the reaction Hf(NH)Br* → Hf(HBr)N* on Hf/N-terminated HfN(100) by r2SCAN+rVV10//rev-vdW-DF2 (remark: this method puts whole depositions too far uphill) → reaction energy E_rxn, non-interacting separate adsorbates 3.62 eV
reaction Ni(dmap)2* → Ni(CH3N(CH3)CH2C(CH3)O)(dmap)* + H* on Ni/Si-terminated NiSi(010) (axes b < a < c), dmap: 1-dimethylamino-2-propoxide by r2SCAN+rVV10//rev-vdW-DF2 (remark: this method puts whole depositions too far uphill) → reaction energy E_rxn, non-interacting separate adsorbates -0.38 eV
reaction CO* → C* + O* on Al-terminated γ-TiAl(110) precovered with 17.5 Al per nm², simulation cell of 1.37 nm² in the surface plane by rev-vdW-DF2 (remark: not checked against measurements) → reaction energy E_rxn, non-interacting separate adsorbates -1.73 eV
the reaction cyclo[CH(SiH2)CHCHCHCH]* → cyclo[CH(SiH)CHCHCHCH]* + H* on Si-terminated HfSi(210) (axes b < c < a) by optB88-vdW//rev-vdW-DF2 (remark: not checked against measurements) → reaction energy E_rxn, non-interacting separate adsorbates -0.04 eV
SiH3SiHSiH3* → SiH3SiH* + SiH3* on the Sc/Si-terminated ScSi(010) surface (lattice parameters c < a < b) by optB88-vdW//rev-vdW-DF2 (remark: not checked against measurements) → reaction energy E_rxn, non-interacting separate adsorbates -0.54 eV
the reaction Cu(hfac)(cod)* → Cu(CF3C(O)CC(CF3)O)(cod)* + H* on Al/Cu-terminated η2-CuAl(001) (axes b < c < a), cod: 1,5-cyclooctadiene, hfac: hexafluoroacetylacetonate by RPBE//rev-vdW-DF2 (remark: this method puts whole depositions too far uphill; an adsorbed state has a lower form, perhaps behind a barrier) → reaction energy E_rxn, non-interacting separate adsorbates 0.67 eV
AlH3(N(CH3)3)* → AlH3* + N(CH3)3* on the Pt(111) surface by RPBE//rev-vdW-DF2 (remark: this method puts whole depositions too far uphill) → reaction energy E_rxn, non-interacting separate adsorbates -2.09 eV
reaction Al(CH3CH(CH2)CH3)2I* → Al(CH3CH(CH2)CH3)I* + CH3CH(CH2)CH3* on Al/Cu-terminated θ-CuAl2(101) by r2SCAN+rVV10//rev-vdW-DF2 (remark: this method puts whole depositions too far uphill) → reaction energy E_rxn, non-interacting separate adsorbates -0.30 eV
the reaction PH* → H* + P* on Co/Si-terminated CoSi2(110) by optB88-vdW//rev-vdW-DF2 (remark: not checked against measurements) → reaction energy E_rxn, non-interacting separate adsorbates -0.39 eV
reaction CO* → C* + O* on Mo(110) precovered with 2.3 acac per nm², 1.75 nm² cell, acac: acetylacetonate by RPBE//rev-vdW-DF2 (remark: not checked against measurements; the layer has a lower arrangement that the search missed) → reaction energy E_rxn, non-interacting separate adsorbates -1.39 eV
amorphous Zn2SiO4, reaction Zn-O + HCl → Zn-Cl + H-O of one molecule with one Zn-O bond, lowest found in a search over such bonds by r2SCAN on r2SCAN+rVV10 geometries (remark: the same calculation in r2SCAN+rVV10 missed its lab check on reaction energies; a learned potential made the glass; the search is unsure in glasses with a metal; the attacked bond doesn't fully break) → net reaction energy E_rxn (reference: molecule in vacuum and empty glass matrix, negative values favorable) -1.83 eV
clean GaAs(111)B-2×2, reaction H2S(g) → SH* + H* (dissociative adsorption) at two atoms of one trimer (bare As and bare As), 1.66 nm² cell by RPBE//r2SCAN+rVV10 (remark: not checked against measurements; other bonds change too) → E_rxn (product vs. separated reactants) 1.46 eV
otherwise clean Si(001)-2×1, reaction SnH3* → SnH2* + H* (decomposition of an adsorbed fragment; the group's H moves to a surface Si atom that is three or more bonds from its site, and its Sn atom bonds to a surface Si atom that is two bonds from its site) at the two atoms of one dimer (Si-SnH3 and Si-H), 2.36 nm² cell by HSE06-D3(BJ)//r2SCAN+rVV10 (remark: not checked against measurements; a state with two lone dangling bonds may have a lower, spin-polarized form) → energy of reaction -1.08 eV
Si0.5Ge0.5(100)(2×1) with two H per dimer (one on each atom), etch step (*Ge)(*Si)(*SiH)GeH + F2(g) → (*Si)(*SiH)GeHF + *GeF (F2 breaking the Ge-Ge back bond), reacting Ge with initial Ge–H 1.54 Å, Ge–Si 2.40 and 2.46 Å and Ge–Ge 2.44 Å, 2.44 Å bond cleaved, 1.22 nm² supercell by HSE06-D3(BJ)//r2SCAN+rVV10 (remark: not checked against measurements; one random arrangement of the alloy) → energy of reaction (infinitely separated reactants to product) -5.18 eV
reaction Al(N(CH3)3)* → Al* + N(CH3)3* on Al-terminated D023-ZrAl3(110) by RPBE//rev-vdW-DF2 (remark: this method puts whole depositions too far uphill) → reaction energy E_rxn, non-interacting separate adsorbates -0.18 eV
surface reaction NH3* + I* → NH2* + HI* on the Al-terminated NiAl(100) surface by r2SCAN+rVV10//rev-vdW-DF2 (remark: not checked against measurements) → reaction energy E_rxn, non-interacting separate adsorbates 1.62 eV
reaction Ni(tmeda)Cl2* → NiCl2* + tmeda* on Al-terminated Ni2Al3(10-11), tmeda: tetramethylethylenediamine by r2SCAN+rVV10//rev-vdW-DF2 (remark: this method puts whole depositions too far uphill; may be bound too weakly, as this method favours another spin) → reaction energy E_rxn, non-interacting separate adsorbates -0.17 eV
H-terminated Ge(110) (one H per surface Ge atom), etch step (*Ge)(*GeH)GeCl2 → the surface without it + GeCl2(g) (GeCl2 leaving; once the site has reacted with 1 HCl), periodic slab with a lateral area of 1.36 nm² by rev-vdW-DF2//r2SCAN+rVV10 (remark: not checked against measurements) → reaction energy, products adsorbed (before desorption) -0.03 eV
α-cristobalite SiO2(101) surface with 4.9 NH2 groups per nm², etch step (*O)SiF3 + HF(g) + H2O(g) → *OH + H2O(g) + SiF4(g) (HF breaking the last Si-O back bond, with H2O as the proton's relay; once the site has reacted with 2 HF), periodic slab with a lateral area of 1.63 nm² by rev-vdW-DF2//r2SCAN+rVV10 (remark: not checked against measurements; the surface is metastable, as it has a lower form) → ΔE_rxn with reactants and products at infinite separation 0.08 eV, net energy change from separated reactants to separated products at the best site located -0.08 eV, energy change on forming the adsorbed products from the separated reactants -0.72 eV
bare a-Al2O3, ligand transfer O* + NbF5 → O-NbF4* + F*, which hands F to a top Al atom (originally bonded to 3 O), lateral cell area of 1.11 nm² by HSE06-D3(BJ)//r2SCAN+rVV10 (remark: not checked against measurements; one patch of a glass that a learned potential made; the ligand ends on another atom) → ΔE (separated reactants → product, best site) -3.62 eV
reaction N2H4* → NH2NH* + H* on Ru(10-15) precovered with 1.2 DMPD per nm², 1.69 nm² cell, dmpd: 2,4-dimethylpentadienyl by RPBE//rev-vdW-DF2 (remark: not checked against measurements) → reaction energy E_rxn, non-interacting separate adsorbates -0.51 eV
transfer of one hydrogen atom from a ligand of adsorbed Rh(acac)3 onto the Rh(100) surface to leave adsorbed Rh(CH3C(O)CHC(CH2)O)(acac)2, acac: acetylacetonate by r2SCAN+rVV10//rev-vdW-DF2 (remark: this method puts whole depositions too far uphill) → reaction energy E_rxn, non-interacting separate adsorbates -2.32 eV
wurtzite-phase ZnO(0001) with a bridging OH density of 5.6 nm⁻², etch step *Zn + *OH + HCl(g) + H2O(g) → *Zn-Cl + H2O(g) + H2O(g) (HCl turning OH into H2O, with H2O as the proton's relay), periodic slab with a lateral area of 1.08 nm² by RPBE//r2SCAN+rVV10 (remark: not checked against measurements; other bonds change too; the polar slab has an unscreened field) → energy change on forming the adsorbed products from the separated reactants -2.31 eV
hydroxylated hexagonal La2O3(0001) (10.0 OH nm⁻²), reaction O-H* + O-Zr(C5H5)(NMe2)2* → (O)2Zr(C5H5)(NMe2)* + HNMe2 (later ligand exchange; following O-H* + ZrCp(NMe2)3 → O-Zr(C5H5)(NMe2)2* + HNMe2; the grafted Zr is bonded to one O and one OH of the surface), 1.20 nm² slab cell by r2SCAN+rVV10 (remark: not checked against measurements; may be largely strain; other bonds change too) → energy change of reaction, final state = separated products 0.46 eV, energy change of reaction up to the adsorbed products -0.25 eV, desorption energy of the gaseous product 0.71 eV
the reaction Al(Me-amd)Cl2* → Al(Me-amd)Cl* + Cl* on Al/Ru-terminated RuAl(110), Me-amd: N,N'-dimethylacetamidinate by r2SCAN+rVV10//rev-vdW-DF2 (remark: this method puts whole depositions too far uphill; the slab's lower magnetic state isn't used) → reaction energy E_rxn, non-interacting separate adsorbates 0.00 eV
NiF2(110), ligand transfer F* + AlCl(CH3)2 → Cl* + AlF(CH3)2, which hands Cl to a top Ni atom (originally bonded to 5 F), 1.20 nm² cell by RPBE//r2SCAN+rVV10 (remark: not checked against measurements; the ligand ends on another atom) → ΔE (separated reactants → separated products) -0.47 eV
amorphous phase of Y2Si2O7, reaction Y-O + NH3 → Y-NH2 + H-O of one molecule with one Y-O bond, for one 2.37 Å Y–O linkage taken as typical, its attacked Y having 7 bonds to O and its outgoing O having 1 to Si and 2 to Y, at 87° and 129° to the linkage by r2SCAN on r2SCAN+rVV10 geometries (remark: the same calculation in r2SCAN+rVV10 missed its lab check on reaction energies; a learned potential made the glass; other bonds change too; the search is unsure in glasses with a metal; the attacked bond doesn't fully break) → net reaction energy E_rxn (reference: molecule in vacuum and empty glass matrix, negative values favorable) 2.17 eV
β-Si3N4(0001) with 6.0 NH2 and 6.0 NH per nm², etch step (*N)2(*NH)Si(NH2) + HF(g) + HF(g) → (*N)(*NH)SiF(NH2) + *NH + HF(g) (HF breaking the Si-N back bond (to *N), with a second HF as the proton's relay), 1.50 nm² cell by rev-vdW-DF2//r2SCAN+rVV10 (remark: not checked against measurements) → ΔE (separated reactants → separated products) 0.76 eV, minimum ΔE_rxn over the sites sampled (separated reactants → separated products) -0.27 eV, energy of the adsorbed product state with respect to the separated reactants 0.47 eV
otherwise H-covered Ge(001)-2×1, reaction I* + H* → HI(g) (recombinative desorption) at the two atoms of one dimer (Ge-I and Sn-H), 2.56 nm² cell by HSE06-D3(BJ)//r2SCAN+rVV10 (remark: not checked against measurements) → energy change of reaction, final state = separated products 2.14 eV, energy change of reaction up to the adsorbed products 1.57 eV, desorption energy of the gaseous product 0.57 eV
reaction CH3OH* → CH3* + OH* on Ir(111) precovered with 2.5 Me-amd per nm², 1.61 nm² cell, Me-amd: N,N'-dimethylacetamidinate by RPBE//rev-vdW-DF2 (remark: not checked against measurements) → reaction energy E_rxn, non-interacting separate adsorbates 0.38 eV
amorphous SiO2 with one OH group per six Si atoms (Si36O75H6 model), reaction Si-OH + CH3OH → Si-OCH3 + H2O of one molecule with one Si-OH bond, average of 3 typical bonds by rev-vdW-DF2 on r2SCAN+rVV10 geometries (remark: the same calculation in r2SCAN+rVV10 missed its lab check on reaction energies; the glass is a bond-switching model) → reaction energy E_rxn (w.r.t. the isolated molecule and bare glass, by-product outgassed, negative if downhill) 0.14 eV
SiHF2(a) → SiF2(a) + H(a) on Ti5Si3(0001)-Si/Ti by rev-vdW-DF2 (remark: not checked against measurements; the program warned about an electronic state) → reaction energy E_rxn, non-interacting separate adsorbates -0.80 eV